Calculated properties

The point defect Hf$_{V}$ in CuMnO$_{4}$V in Cmcm, #63 (1 in 4) was studied in r2SCAN (remark: not the ground state), where its lattice parameter a equals 5.841 angstrom, its cell parameter along the b axis equals 8.687 angstrom, its c-axis length equals 6.401 angstrom, its average bond length at the dopant site (4 nearest neighbors) equals 1.945 angstrom and its atomic volume change ΔΩ/Ω$_{0}$ equals 1.474 %.
Mg3N2 in Ia-3 was studied in r2SCAN, where its lattice parameter a equals 9.932 angstrom. In the lab, it shows a = 9.95 Å (cubic).
The point defect Pd$_{Cu}$ (next to 4 Ag and 8 Cu) in AgCu$_{3}$ in C2/m, #12 (5.56% Pd) was studied in r2SCAN, where its lattice parameter a equals 8.700 angstrom, its cell parameter along the b axis equals 2.682 angstrom, its c-axis length equals 4.613 angstrom, its average bond length at the dopant site (12 nearest neighbors) equals 2.665 angstrom and its atomic volume change ΔΩ/Ω$_{0}$ equals 1.338 %.
Hg substituting for Ga (site 4 of 6) in Ga3AlN3As in Pm (1 in 12) was studied in r2SCAN, where its lattice parameter a equals 8.187 angstrom, its cell parameter along the b axis equals 3.306 angstrom, its c-axis length equals 8.134 angstrom, its average bond length at the dopant site (4 nearest neighbors) equals 2.360 angstrom and its atomic volume change ΔΩ/Ω$_{0}$ equals 1.792 %.
Within r2SCAN, the point defect Al$_{Pb}$ (site 1 of 4) in Pb$_{8}$Se$_{3}$Te$_{5}$ in P$\bar{4}$m2, #115 (1 in 16) is found to have a lattice parameter a of 6.379 angstrom, a c-axis length of 12.75 angstrom, an average bond length at the dopant site (6 nearest neighbors) of 2.902 angstrom and an atomic volume change ΔΩ/Ω$_{0}$ of -1.565 %.
Within r2SCAN, the point defect B$_{Ge}$ in orthorhombic GeN$_{2}$Zn (1 in 8) is found to have a lattice parameter a of 5.362 angstrom, a cell parameter along the b axis of 6.354 angstrom, a c-axis length of 5.138 angstrom, an average bond length at the dopant site (4 nearest neighbors) of 1.624 angstrom and an atomic volume change ΔΩ/Ω$_{0}$ of -3.587 %.
Mo$_{3}$Nb in P4/mmm, #123 was studied in r2SCAN, where its lattice parameter a equals 4.504 angstrom and its c-axis length equals 3.184 angstrom.
Within HSE06, Cd substituting for Zn in ZnTe in F-43m (12.5% Cd) is found to have a lattice parameter a of 6.199 angstrom, an average bond length at the dopant site (4 nearest neighbors) of 2.784 angstrom and an atomic volume change ΔΩ/Ω$_{0}$ of 2.643 %.
Within r2SCAN, the point defect S$_{O}$ (next to 2 Cu) in CuLuO$_{3}$ in Pnma, #62 (1 in 24) is found to have a lattice parameter a of 6.091 angstrom, a cell parameter along the b axis of 7.008 angstrom, a c-axis length of 5.211 angstrom, an average bond length at the dopant site (2 nearest neighbors) of 2.102 angstrom and an atomic volume change ΔΩ/Ω$_{0}$ of 2.879 %.
Within r2SCAN, AsAuCs$_{2}$ in Cmcm, #63 is found to have a lattice parameter a of 11.14 angstrom, a cell parameter along the b axis of 7.818 angstrom and a c-axis length of 6.797 angstrom.
Mg$_{6}$Sn$_{2}$Sr in P4/mmm, #123 was studied in r2SCAN, where its lattice parameter a equals 4.602 angstrom and its c-axis length equals 10.96 angstrom.
The point defect P$_{S}$ (site 3 of 3) in S$_{4}$Sc$_{8}$Se$_{3}$ in C2/m, #12 (1 in 8) was studied in r2SCAN, where its lattice parameter a equals 10.59 angstrom, its cell parameter along the b axis equals 10.60 angstrom, its c-axis length equals 7.471 angstrom, its average bond length at the dopant site (6 nearest neighbors) equals 2.597 angstrom and its atomic volume change ΔΩ/Ω$_{0}$ equals 0.434 %.
Within r2SCAN, AgBi$_{2}$Pt in P$\bar{3}$m1, #164 is found to have a lattice parameter a of 4.460 angstrom, a c-axis length of 5.707 angstrom, a mass density of 12.18 g/cm3, a mean distance to the closest neighbouring atom of 2.851 angstrom and an average distance from Ag to its 8 nearest neighbors of 2.999 angstrom.
The point defect Ba$_{Y}$ in orthorhombic LaO$_{3}$Y in Pnma, #62 (1 in 8) was studied in r2SCAN, where its lattice parameter a equals 6.120 angstrom, its cell parameter along the b axis equals 8.660 angstrom, its c-axis length equals 5.947 angstrom, its average bond length at the dopant site (6 nearest neighbors) equals 2.584 angstrom and its atomic volume change ΔΩ/Ω$_{0}$ equals 3.132 %.
CdCl$_{4}$CuH$_{8}$O$_{4}$ in P$\bar{1}$, #2 was studied in PBEsol, where its lattice parameter a equals 3.985 angstrom, its cell parameter along the b axis equals 6.979 angstrom and its c-axis length equals 8.427 angstrom.
The point defect Nb$_{Ti}$ in BRh$_{6}$Ti$_{2}$ in Fm$\bar{3}$m, #225 (1 in 8) was studied in r2SCAN, where its lattice parameter a equals 7.845 angstrom, its average bond length at the dopant site (12 nearest neighbors) equals 2.774 angstrom and its atomic volume change ΔΩ/Ω$_{0}$ equals 0.394 %.
Within HSE06, CdSe$_{3}$Zn$_{2}$ in P31m, #157 is found to have a lattice parameter a of 7.152 angstrom, a c-axis length of 6.777 angstrom, a mass density of 5.311 g/cm3, a mean distance to the closest neighbouring atom of 2.495 angstrom and a shortest interatomic distance of 2.443 angstrom.
Within r2SCAN, the point defect Lu$_{Pd}$ (site 1 of 2) in TiAl3-type InPd$_{3}$ in I4/mmm, #139 (6.67% Lu) is found to have a lattice parameter a of 4.147 angstrom, a c-axis length of 7.635 angstrom, an average bond length at the dopant site (12 nearest neighbors) of 2.874 angstrom and an atomic volume change ΔΩ/Ω$_{0}$ of 2.697 %.
RhSi$_{2}$Ti$_{2}$ in C2/m, #12 was studied in r2SCAN, where its lattice parameter a equals 9.739 angstrom, its cell parameter along the b axis equals 3.824 angstrom, its c-axis length equals 9.006 angstrom, its mass density equals 5.712 g/cm3, its mean distance to the closest neighbouring atom equals 2.441 angstrom and its β (conventional cell) equals 117.9 °.
CuRu$_{4}$Ta$_{3}$ in Pmmm, #47 was studied in r2SCAN, where its lattice parameter a equals 3.229 angstrom, its cell parameter along the b axis equals 4.309 angstrom and its c-axis length equals 8.632 angstrom.
Lu substituting for Y (17-fold site) in Y3Ag3Ga8 in C2/m (1 in 6) was studied in r2SCAN, where its lattice parameter a equals 13.58 angstrom, its cell parameter along the b axis equals 9.489 angstrom, its c-axis length equals 4.274 angstrom, its average bond length at the dopant site (17 nearest neighbors) equals 3.242 angstrom and its atomic volume change ΔΩ/Ω$_{0}$ equals -0.553 %.
Within PBEsol, the point defect Au$_{Zn}$ (next to 8 Mg and 4 Zn) in Mg$_{5}$Zn$_{3}$ in C2/m, #12 (1 in 12) is found to have a lattice parameter a of 6.212 angstrom, a cell parameter along the b axis of 6.205 angstrom, a c-axis length of 8.287 angstrom, an average bond length at the dopant site (12 nearest neighbors) of 2.913 angstrom and an atomic volume change ΔΩ/Ω$_{0}$ of -0.010 %.
Na2YInI6 in R3 was studied in HSE06, where its lattice parameter a equals 8.097 angstrom and its c-axis length equals 22.29 angstrom.
Within r2SCAN, the point defect C$_{N}$ in AgBrH$_{3}$N in P2$_{1}$/m, #11 (1 in 12) is found to have a lattice parameter a of 4.248 angstrom, a cell parameter along the b axis of 5.860 angstrom, a c-axis length of 6.849 angstrom, an average bond length at the dopant site (3 nearest neighbors) of 1.084 angstrom and an atomic volume change ΔΩ/Ω$_{0}$ of -0.091 %.